reaction Mo(CH3NCH2)(N(CH3)2)* → Mo(N(CH3)2)* + CH3NCH2* on Si-terminated Mo5Si3(110) / rev-vdW-DF2 / TS Mo···N distance (bond cleavage): 2.66 Å / TS imaginary mode frequency with a frozen slab (absolute value): 193 1/cm / q_ads(TS), net Bader charge: -0.23 e / zero-point energy correction to the forward activation energy: -0.02 eV
the reaction MoCp(CO)2(NO)* → MoCp(CO)2* + NO* on Mo(110) precovered with 4.6 NH per nm², 1.75 nm² cell / rev-vdW-DF2 (remark: the saddle has no imaginary mode on a rigid slab; a lower path, on which other bonds change too, may exist) / TS Mo···N distance (bond cleavage): 3.29 Å / q_ads(TS), net Bader charge: -3.37 e / zero-point energy correction to the forward activation energy: -0.02 eV